With r²SCAN+rVV10, we obtain for PdNb2S6 in C2/m, no. 12 (+1% [010] uniaxial strain) a calculated energy gap of 0.00 eV.
Calculations on PbCdSeTe in P-4m2 with M06-SX yield a calculated energy gap of 1.27 eV.
With PBEsol+DMFT, we obtain for MoSiO2 in P3m1, no. 156 (under 2 GPa) a calculated energy gap of 0.00 eV.
Calculations on HfTi2Zn2Al2 in C2/m, no. 12 (biaxially strained by +2.25% in the (001) plane) with r²SCAN+SOC yield a calculated energy gap of 0.00 eV.